Calculated properties

Cs4AtBr3 (space group Cmmm, no. 65) was studied in r2SCAN shifted to the HSE06 gap + SOC, where its refractive index extrapolated to infinite wavelength equals 1.68, its electronic part of the relative permittivity (ε_el) equals 2.81, its index of refraction at 589 nm equals 1.71, its optical anisotropy Δn in the long-wavelength limit equals 0.002, its 589 nm birefringence equals 0.003 and its V-number equals 26.
Hf2NiCu3Al2 (space group P3m1, no. 156) was studied in r²SCAN (remark: metallic, and in good metals electrons carry most of the heat), where its K/G equals 1.79, its longitudinal sound velocity v_L equals 5.33 km s⁻¹, its shear sound velocity equals 3.02 km s⁻¹, its Debye-averaged speed of sound equals 3.35 km s⁻¹, its Debye temperature equals 407 K and its minimum lattice thermal conductivity equals 1.1 W m⁻¹ K⁻¹.
Within r²SCAN, Y6Co2Pd (space group Immm, no. 71) is found to have an avg. Bader charge (Y) of 1.10 e, an avg. Bader charge (Co) of -2.02 e and an avg. Bader charge (Pd) of -2.57 e.
Ba5In3Ga2Sn (space group P-6m2, no. 187) was studied in r²SCAN, where its product of resistivity and electron mean free path along the least favourable axis equals 102 ×10⁻¹⁶ Ω m².
YPdAs (space group P63/mmc, no. 194) was studied in r²SCAN, where its DOS at E_F equals 0.26 per eV per atom.
Within r²SCAN, In2Mo2O7(SeO3)2·H2O (space group C2/c, no. 15) is found to have an absolute value of eQV_zz/h at the molybdenum nucleus of 6.31 MHz, a position of the highest-frequency peak in the molybdenum NQR spectrum of 1.70 MHz, an electric field gradient V_zz at H of 3.46 ×10²¹ V/m², a η_Q(H) of 0.10, an absolute value of eQV_zz/h at the hydrogen nucleus of 0.239 MHz and a position of the highest-frequency peak in the hydrogen NQR spectrum of 0.186 MHz.
Within r2SCAN+U shifted to the HSE06 gap, CaMo2O4 (space group Pmmn, no. 59) is found to have a direct optical absorption onset E_onset at 1 μm⁻¹ of 2.86 eV, a calculated absorption edge offset above E_g of 0.05 eV, a direct optical absorption onset E_onset at 10 μm⁻¹ of 3.37 eV, a direct optical absorption coefficient α at λ = 589 nm of 0.00 per μm and an ideal solar cell efficiency for a 0.5 μm thick absorber with direct absorption only of 6.1 %.
Bi3ScO6 (space group P21/c, no. 14) was studied in r2SCAN + SOC, where its valence-band spin-splitting energy equals 0.00 meV, its linear-in-k valence-band spin-splitting parameter equals 0.00 eV Å, its CB spin splitting equals 0.00 meV and its conduction-band spin-splitting coefficient α equals 0.00 eV Å.
Within r2SCAN+rVV10 shifted to the HSE06 gap, benzene chromium tricarbonyl (space group P21/m, no. 11) is found to have a b-axis refractive index at 589 nm of 1.94, an index of refraction at 589 nm along a principal axis tilted 27° from a of 1.96 and a principal refractive index at 589 nm (axis inclined 17° to c) of 2.09.
Within r²SCAN, RbLiTiO3 (space group Cmcm) is found to have an effective mass of electrons along the crystallographic c axis of 1.2 m_e, an electron effective mass along a of 2.0 m_e and a b-axis electron effective mass of 17 m_e.
Within r²SCAN, CaLaPd5Sn2 (space group P4/mmm) is found to have a color coordinate L* of 80, a CIE a* of -8, a yellowness (b*) of 3 and a chroma in the CIE L*a*b* colour space of 8.
Within r2SCAN+rVV10, Ti3Te2 (space group I4/mmm, no. 139) (remark: metallic, and in good metals electrons carry most of the heat) is found to have a K/G of 1.49, a longitudinal sound velocity v_L of 3.95 km s⁻¹, a shear sound velocity of 2.35 km s⁻¹, a Debye-averaged speed of sound of 2.61 km s⁻¹, a Debye temperature of 277 K and a minimum lattice thermal conductivity of 0.61 W m⁻¹ K⁻¹.
Within r²SCAN, SrCaYBiO6 (space group P-1, no. 2) is found to have an avg. Bader charge (Sr) of 1.61 e, an avg. Bader charge (Ca) of 1.62 e, an avg. Bader charge (Y) of 2.22 e, an avg. Bader charge (Bi) of 2.60 e and an avg. Bader charge (O) of -1.34 e.
Pd3Se2 (space group Cmcm, no. 63) was studied in r²SCAN, where its ω_p equals 4.53 eV, its Fermi-surface rms average of v_F equals 4.98 ×10⁵ m/s, its ρλ equals 12.7 ×10⁻¹⁶ Ω m², its lowest plasma frequency ω_p equals 3.10 eV, its largest principal plasma frequency equals 5.17 eV and its figure of merit ρλ along the optimal transport axis equals 10.4 ×10⁻¹⁶ Ω m².
Within r2SCAN+rVV10, Cs2Hg2UBr6 (space group C2/m, no. 12) is found to have a μ_0M of 0.055 T.
Within r²SCAN, 99Ru Mössbauer spectroscopy of La6RuPd2 (space group P21/c, no. 14) is found to have a Ru isomer shift δ (vs. Ru metal) of 0.46 mm/s, a Mössbauer quadrupole coupling of ruthenium of 0.14 mm/s, an electric field gradient V_zz at Ru of 1.79 ×10²¹ V/m² and a η_Q(Ru) of 0.98.